Simulation summary

## rock-salt scandium monoselenide (Fm-3m), (110) in-plane biaxial strain of -0.75%
SevenNet-l3i5 (machine-learned potential) results
energy relative to the unstrained cell: 0.808 meV/atom
mean in-plane stress, positive in tension: -0.846 GPa

## rhombohedral potassium niobate, +1.5% axial strain along [1-100] at fixed cross-section
r2SCAN results
energy relative to the unstrained cell: 2.032 meV/atom
uniaxial stress, positive in tension: 3.270 GPa

## orthorhombic Ta2ZrC (Cmmm), +2% equibiaxial strain in (001), other strain components zero
PET-OMat-S (machine-learned potential) results
energy relative to the unstrained cell: 18.66 meV/atom
mean in-plane stress, positive in tension: 8.684 GPa

## rhombohedral Ga2NP (R3m), (0001) in-plane biaxial strain of -3%
PBEsol results
energy relative to the unstrained cell: 21.46 meV/atom
mean in-plane stress, positive in tension: -7.574 GPa

## Ni4Sn5Ge3 (P-43m), +0.8% uniaxial strain along [001]
r2SCAN+SOC results
energy relative to the unstrained cell: 0.466 meV/atom
uniaxial stress, positive in tension: 1.047 GPa

## Be4Te3Se (Amm2), +3% biaxial strain in the (010) plane
GFN1-xTB (tight binding) results
energy relative to the unstrained cell: 18.45 meV/atom
mean in-plane stress, positive in tension: 4.421 GPa

## 4H-silicon carbide, +2.4% axial strain along [11-20] at fixed cross-section
LDA results
energy relative to the unstrained cell: 8.876 meV/atom
uniaxial stress, positive in tension: 11.55 GPa

## monoclinic sulphur trioxide (P21/c), (010) in-plane biaxial strain of +1%
r2SCAN+rVV10 results
energy relative to the unstrained cell: 0.231 meV/atom
mean in-plane stress, positive in tension: 0.256 GPa

## rhombohedral Zn3Al (R-3m), (0001) in-plane biaxial strain of +3%
r2SCAN-L results
remark: doubtful: the k-mesh, or the interpolation on it, may be too coarse
energy relative to the unstrained cell: 4.672 meV/atom
mean in-plane stress, positive in tension: 0.299 GPa

## rhombohedral ordered Rb2Se0.5Te0.5 (R-3m), -3.6% equibiaxial strain in (11-20), other strain components zero
PET-OMat-S+D3(BJ) (machine-learned potential) results
energy relative to the unstrained cell: 12.79 meV/atom
mean in-plane stress, positive in tension: -1.325 GPa

## tetragonal SnGeSi4 (I-4m2), (001) in-plane biaxial strain of -2.25%
r2SCAN results
energy relative to the unstrained cell: 11.39 meV/atom
mean in-plane stress, positive in tension: -3.640 GPa

## L21 AlRu2Nb, uniaxial strain ∥ [001]: -1.6%
HSE06 results
energy relative to the unstrained cell: 4.735 meV/atom
uniaxial stress, positive in tension: -6.664 GPa

## K2NiF4-type strontium orthotitanate, under +0.75% shear between [001] and [110]
rigid-ion Morse (force field) results
energy relative to the unstrained cell: 0.119 meV/atom
shear stress: 0.384 GPa

## FeSi-type ruthenium monosilicide (P213), (001) in-plane biaxial strain of +2.25%
r2SCAN results
energy relative to the unstrained cell: 11.82 meV/atom
mean in-plane stress, positive in tension: 6.467 GPa

## trigonal AlGa2N3 (P3m1), uniaxial strain ∥ [0001]: +1.5%
r2SCAN results
energy relative to the unstrained cell: 2.953 meV/atom
uniaxial stress, positive in tension: 5.923 GPa

## tetragonal RbCsGeCl4 (I4mm), uniaxial strain ∥ [110]: +1%
r2SCAN results
energy relative to the unstrained cell: 0.241 meV/atom
uniaxial stress, positive in tension: 0.233 GPa